DFT results

monoclinic In2NaI2Cl (C2/c, monoclinic) was studied in PBEsol (remark: doubtful: the cell and its end members may not have kept one structure), where its energy of mixing from NaIn2I3 and NaIn2Cl3 in the Immm structure equals -18.58 meV/atom.